formula  system  functional  remark  quadrupole coupling C_Q of ¹⁷O [MHz]
amorphous InGaZnO4 cooled from the melt at 270 K/ps  O atom (bonded to 2 In and 2 Zn; 3.87 Å from the defect) at interstitial H (charge +1; as a hydroxyl; nearest metals Ga at 2.3 Å, Zn at 2.5 Å, Zn at 2.7 Å, In at 2.8 Å and In at 3.5 Å)  HSE06 on r2SCAN geometries  such values missed their lab check; a learned potential made the glass; includes a lasting rearrangement of the glass  -2.14